DFT results

intermetallic Ba$_2$SrGa (P4/mmm), K$_\text{Ba}$, 1 of 16 replaced by r²SCAN+SOC (remark: doubtful: it includes the strain energy of another functional's geometry) -> ΔE$_{sub}$ 0.82 eV
L11 PtCu, Li$_\text{Pt}$, 1 of 16 replaced by PBEsol -> ΔE$_{sub}$ -0.05 eV
niobium silicide Nb$_5$Si$_3$ (Fmmm), vanadium substitutional on Nb (4-fold site), 1 of 20 replaced by LDA (remark: doubtful: it includes the strain energy of another functional's geometry) -> ΔE$_{sub}$ 0.03 eV
Al$_2$B$_4$PAs$_5$ (Cm), Sb$_\text{As}$ (site 3 of 5), 1 of 15 replaced by rSCAN (remark: doubtful: it includes the strain energy of another functional's geometry) -> ΔE$_{sub}$ 0.94 eV
Cu$_2$Al$_2$S$_3$Se (C2), Mn$_\text{Cu}$, 1 of 8 replaced by r2SCAN -> ΔE$_{sub}$ 0.69 eV
hafnium zirconium titanium nitride HfZr$_2$Ti$_3$N$_6$ (P2/m), C$_\text{N}$ (next to 4 Ti and 2 Zr), 1 of 12 replaced by PBEsol -> ΔE$_{sub}$ 1.63 eV
Co2AsO4Cl (P21/m), Si substituting for As, 1 in 4 by r²SCAN+rVV10 -> ΔE$_{sub}$ -3.91 eV
intermetallic Fe$_3$Ir (Fm$\bar{3}$m), Mn$_\text{Fe}$ (next to 8 Fe), 1 of 24 replaced by PET-OMat-S (machine-learned potential) -> ΔE$_{sub}$ 0.29 eV
Ag$_2$HgSiSSe$_3$ (Cm), As$_\text{S}$, 1 of 4 replaced by AM05 (remark: doubtful: it includes the strain energy of another functional's geometry) -> ΔE$_{sub}$ 1.18 eV
zirconium titanium germanide ZrTiGe (I4/mmm), Hf$_\text{Ti}$, 1 of 10 replaced by r²SCAN+SOC (remark: doubtful: it includes the strain energy of another functional's geometry) -> ΔE$_{sub}$ 0.33 eV
intermetallic CrNi$_3$ (P4/mmm), Co$_\text{Ni}$ (next to 12 Ni), 1 of 27 replaced by MACE-MPA-0 (machine-learned potential) -> ΔE$_{sub}$ 0.12 eV
L12 Ni$_3$Sn, vanadium substitutional on Sn, 1 of 8 replaced by LDA -> ΔE$_{sub}$ -0.14 eV
B2 NiMn, As$_\text{Mn}$, 1 of 16 replaced by PBEsol -> ΔE$_{sub}$ -0.49 eV
Y4SbAsSe2 (P2/m), Sn substituting for Sb, 1 in 4 by r2SCAN -> ΔE$_{sub}$ 0.90 eV
LuAuIn (P31m), Ga substituting for Au (next to 3 In and 6 Lu), 1 in 9 by optPBE-vdW (remark: doubtful: it includes the strain energy of another functional's geometry) -> ΔE$_{sub}$ 1.02 eV
4H-Ge, Mo$_\text{Ge}$ (site 2 of 2), 1 of 32 replaced by HSE06 (remark: doubtful: it includes the strain energy of another functional's geometry) -> ΔE$_{sub}$ 2.90 eV
intermetallic Sc$_4$IrCo$_2$ (R$\bar{3}$m), Zn$_\text{Co}$, 1 of 8 replaced by LDA (remark: doubtful: it includes the strain energy of another functional's geometry) -> ΔE$_{sub}$ -0.26 eV
paratellurite (TeO$_2$), Ru$_\text{Te}$, 1 of 8 replaced by PBEsol -> ΔE$_{sub}$ 1.71 eV
In$_3$Al$_4$As$_5$Sb$_2$ (Cm), Pb$_\text{In}$ (site 2 of 3), 1 of 9 replaced by PET-OMat-S (machine-learned potential) -> ΔE$_{sub}$ 1.04 eV
Ag2HgGeSTe3 (Cm), Cl substituting for S, 1 in 4 by N12 (remark: doubtful: it includes the strain energy of another functional's geometry) -> ΔE$_{sub}$ -0.22 eV
cesium thallium indium iodide CsTlIn$_2$I$_4$ (P2/m), Rb$_\text{Cs}$, 1 of 4 replaced by PET-MAD-S 1.6 (machine-learned potential) -> ΔE$_{sub}$ -0.01 eV
Cd$_2$Si$_2$PAs$_3$ (C2), S$_\text{P}$, 1 of 4 replaced by PET-OMat-S+D3(BJ) (machine-learned potential) -> ΔE$_{sub}$ -0.11 eV
delta-WN (P-6m2), Al substituting for W, 1 in 18 by r2SCAN -> ΔE$_{sub}$ -1.99 eV
LaSbP$_2$ (Cm), Ba$_\text{La}$, 1 of 9 replaced by PET-OMat-S+D3(BJ) (machine-learned potential) -> ΔE$_{sub}$ 1.81 eV
lanthanum aluminum germanide LaAlGe (P6$_3$/mmc), Zr$_\text{La}$ (site 1 of 2), 1 of 12 replaced by r²SCAN+SOC -> ΔE$_{sub}$ 1.74 eV
nickel germanide Ni$_2$Ge (P6$_3$/mmc), Zn$_\text{Ge}$, 1 of 12 replaced by LDA (remark: doubtful: it includes the strain energy of another functional's geometry) -> ΔE$_{sub}$ 0.04 eV
intermetallic Sr$_3$Pt$_7$Au$_2$ (C2/m), Cd$_\text{Au}$, 1 of 6 replaced by r2SCAN -> ΔE$_{sub}$ -0.18 eV
lanthanum gallium telluride La$_5$GaTe$_8$ (I$\bar{4}$), Sr$_\text{La}$ (site 2 of 2), 1 of 10 replaced by optB88-vdW (remark: doubtful: it includes the strain energy of another functional's geometry) -> ΔE$_{sub}$ 0.76 eV
barium scandium silicide BaScSi (P4/nmm), Sb$_\text{Si}$, 1 of 8 replaced by PET-OMat-S (machine-learned potential) -> ΔE$_{sub}$ -0.72 eV
D022 NbAl3 (I4/mmm), Bi substituting for Nb, 1 in 9 by PET-OMat-S (machine-learned potential) -> ΔE$_{sub}$ 4.93 eV
clinoenstatite-type MgGeO$_3$, Si$_\text{Ge}$, 1 of 8 replaced by HSE06 -> ΔE$_{sub}$ -3.43 eV
cubic Hf$_3$N$_4$ (I$\bar{4}$3d), Li$_\text{Hf}$, 1 of 12 replaced by r²SCAN+rVV10 (remark: doubtful) -> ΔE$_{sub}$ 6.60 eV